Computed values

When a bismuth-for-yttrium substitution in bixbyite O3Y2 (charge -3, spin 1/2, on the Y site with 6 O at a mean 2.28 Å, about C1 symmetry, nucleus: O with 4 Y at 2.23 to 2.33 Å, 3.49 Å from the atom with the most spin) is calculated with HSE06 (remark: this charge is never the stable one), the l = 1 component of the spin population in the atom's PAW sphere is 0.014 electrons.